Calculated properties

With r²SCAN+rVV10, we obtain for the strontium zinc arsenide Sr$_{2}$ZnAs [Amm2, #38] a field gradient Vzz (Zn) of 2.28 ×10²¹ V/m², a field gradient's asymmetry (Zn) of 0.32, a quadrupole coupling size (Zn) of 6.74 MHz, a highest NQR line (Zn) of 1.98 MHz, a field gradient Vzz (As) of -7.93 ×10²¹ V/m² and a field gradient's asymmetry (As) of 0.42.
Calculations on Ag6AsCl12 [R-3] with r²SCAN+rVV10 yield a field gradient Vzz (Ag) of -3.70 ×10²¹ V/m², a field gradient's asymmetry (Ag) of 0.76, a field gradient Vzz (As) of 0.99 ×10²¹ V/m², a field gradient's asymmetry (As) of 0.00, a quadrupole coupling size (As) of 7.42 MHz and a highest NQR line (As) of 3.71 MHz.
With r²SCAN+rVV10, we obtain for the cesium cerium yttrium sulfide Cs$_{4}$CeY$_{3}$S$_{8}$ [R$\bar{3}$m, #166] a field gradient Vzz (Y) of 2.58 ×10²¹ V/m² and a field gradient's asymmetry (Y) of 0.21.
Calculations on RbAcTe$_{2}$O$_{8}$ [C2/m, #12] with r²SCAN yield a field gradient Vzz (Rb) of 4.94 ×10²¹ V/m², a field gradient's asymmetry (Rb) of 0.30, a quadrupole coupling size (Rb) of 16.0 MHz, a highest NQR line (Rb) of 8.10 MHz, a field gradient Vzz (Ac) of 23.6 ×10²¹ V/m² and a field gradient's asymmetry (Ac) of 0.35.